Calculated properties

gas-phase DEA process e⁻ + Fe(PF3) → Fe + PF3⁻ by r2SCAN-D4//ωB97X-D3(BJ) (remark: not checked against measurements; a ground state's spin is unsure) → thermochemical reaction threshold ΔE(0 K) 0.96 eV
the gas-phase reaction SeH(NiPr2) → SeH(NHiPr) + propene by transition-state theory on CCSD(T)//PBE0-D3(BJ) (remark: not checked against measurements) → log10 of the high-pressure-limit rate constant in s⁻¹ at 200 °C -15.5, log10 of the high-pressure-limit rate constant in s⁻¹ at 300 °C -10.4, log10 of the high-pressure-limit rate constant in s⁻¹ at 400 °C -6.8
N dangling bond bonded to three Ga in the Al2O3/GaN(0001) interfacial region, 1.1 Å into the GaN from interface 2, the N face, (000-1), of GaN against Al2O3, total charge 0, reaction: N• + H2 → N-H + H by HSE06 (remark: one path at one site in one model; the start was held apart, and is no minimum; the released atom ends up bonded, not free; not checked against measurements) → initial-state energy, EIS, with the lone neutral dangling bond and H2 in the gas phase as the energy zero 0.68 eV
monoclinic InGaZnO4 (space group P2/m), complex formed by a vacancy on the O sublattice and a vacancy on the In sublattice (VO–VIn), cations ordered, energetically most favourable configuration at each charge by HSE06 (remark: the supercell may bias an open shell's anisotropy; not checked against measurements) → algebraically smallest eigenvalue of Pij, the elastic dipole tensor, in the 0 charge state (positive if the crystal expands) -1.8 eV, median of the three elastic dipole tensor eigenvalues for the defect with charge 0 (positive when the crystal tends to expand) 4.3 eV, maximum eigenvalue of the elastic dipole tensor Pij for q = 0 (positive = expansive) 8.9 eV
(2×1) Si(001) with H termination everywhere else, band of the Si-H stretch of SiH bonded to Cl and two Si (one mode per cell) at the reacting site before the step Cl* + H* → HCl(g) (with one atom from each of two neighbouring top atoms that aren't dimerised (SiH-Cl and SiH-H); each site atom also has an outer H), cell area 2.4 nm² by PBEsol (remark: not checked against measurements; rough, from few k-points) → sum of the two in-plane components of the infrared intensity per cell 290 km/mol
a-SiO2 with OH:Si = 1:6 (Si36O75H6 cell), reaction Si-O + HF → Si-F + H-O of one molecule with one Si-O bond, product structure from scission of a representative 1.62 Å bond in a 131° Si–O–Si bridge, target Si originally bound to 4 O, departing O to 2 Si by r2SCAN+rVV10 (remark: the glass is a bond-switching model; the attacked bond doesn't fully break) → distance between the attacked Si and the leaving O 2.00 Å, Si···F separation of the attacked centre and the guest molecule's F 1.65 Å, separation of the migrating hydrogen from the molecule-derived fluorine 2.81 Å, leaving O–transferred H separation 1.01 Å
aqueous cleavage of the Si-N bond of Si(OH)3-NHSiH3 (a cluster model of silicon nitride) by H2O2 (keeping its O-O bond), 3 additional explicit water molecules, 1 M etchant, associative pathway, not the lowest path found by ωB97M-V/C-PCM//B3LYP-D4 (remark: this method missed its lab check; ωB97M-V's Si-N barriers are far below those from measured etch rates) → free energy of activation ΔG_act (25 °C, max. rise from reactants or any prior minimum) 98.4 kJ mol⁻¹
gas-phase pre-insertion complex of WBr5 and SiH2 leading to W(SiH2Br)Br4, calculated as a doublet by ωB97X-D3(BJ) → W-Br bond length (bond that breaks during the reaction) 2.59 Å, Mayer bond index of the W-Br bond that the reaction cleaves 0.60, tungsten–silicon distance for the bond that the reaction forms 3.12 Å, W-Si Mayer bond order (bond formed by the reaction) 0.26, silicon–bromine distance for the bond that the reaction forms 2.40 Å, Si-Br Mayer bond order (bond formed by the reaction) 0.77
gas-phase reaction IrF3 → IrF2 + F by a collision-limit estimate on PBE0-D3(BJ) with Lindemann falloff (remark: not checked against measurements) → log10 of the upper-bound rate coefficient in s⁻¹ (300 °C, 100 Pa N2 buffer gas) -14.6
Si–H bond-breaking reaction of SiH(GeH3)F–H, a cluster model for SiGe, with HF2⁻(aq), 1 M etchant, 3 more waters treated explicitly, associative channel by LC-ωPBE-D3(BJ)/SMD//B3LYP-D4 (remark: this method missed its lab check; in ωB97M-V/SMD it lies below a neighboring minimum, so is no barrier from that side) → free energy of TS1 (Si–F formation with H transfer) relative to the isolated reactants at 25 °C 25.9 kJ mol⁻¹
IrSi (space group Pnma), randomly placed Ir vacancies, 3.0 per 100 lattice sites, or 6% of the Ir sites by PBEsol (remark: part may come from the host's own distortion) → atomic RMSD from ideal lattice sites 0.12 Å, largest principal strain against the perfect crystal at equal volume (in any cell, uncertain by up to 2 points) 0.5 %
monolayer MoS2, after adsorbing 11.5 H per nm², 1.40 nm² cell by r2SCAN+rVV10 (remark: a rebuilt layer, which a real surface needn't reach; from a provisional projection) → initial mean ICOHP of intact S–Mo backbonds, surface S later bonded to 1 added H -3.46 eV, avg. ICOHP (S–Mo back bonds, intact), after modification, surface S bound to 1 added H -2.64 eV
single Ru atom on a freestanding h-BN monolayer with a tetravacancy made by removing one nitrogen atom and its three nearest neighbours, relaxed adsorption geometry by r2SCAN+rVV10 → net Bader charge of Ru 1.43 e, Hirshfeld spin population of Ru, N↑ − N↓ 2.72 Bohr magnetons, M_tot 2 Bohr magnetons, shortest Ru–N interatomic distance 1.93 Å
β-Si3N4(0001) surface with 6.0 NH2 and 6.0 NH groups per nm², Si atom (in Cl4H2NSi2; bonded to 3 Cl and Si) of the adsorbed product of the step N-Si(SiCl3)Cl2* + NH3 → N-Si(SiCl3)Cl(NH2)* + HCl (earlier: Si2Cl6 binds at N-H and loses Cl as HCl; SiCl3 = trichlorosilyl), coverage 0.67 × 10¹⁴ cm⁻² by PBEsol ΔSCF on r2SCAN+rVV10 geometries (remark: its lab check passed, but had no case like this; the product may have lower forms) → Si 2p3/2 core-electron binding energy (CEBE) from the adsorbate-free substrate's vacuum level on a scale anchored to one measured line 106.80 eV, Si 2p3/2 core-level shift with respect to the substrate line 2.25 eV
wurtzite GaN (space group P6_3mc), N-on-Ga antisite defect (NGa), total magnetic moment 1 μB for q = +3 and 0 μB for q = +2 by r2SCAN (remark: one charge would lose its carrier to a band; such values missed their lab check) → 1D effective phonon energy ħΩ, charge +3, +3/+2 CCD 33 meV, reorganisation energy λ for q = +2, starting at the q = +3 equilibrium geometry 0.63 eV, S (q = +2, from the q = +3 geometry) 15, 1D effective phonon energy ħΩ, charge +2, +3/+2 CCD 36 meV, full width at half maximum of the emission band at 0 K for electron capture at charge +3 0.41 eV
the gas-phase ion-pair formation e⁻ + GeCl4(PMe3) → GeCl3(PMe3)⁺ + Cl⁻ + e⁻ by r2SCAN-D4//ωB97X-D3(BJ) (remark: not checked against measurements) → thermochemical reaction threshold ΔE(0 K) 5.40 eV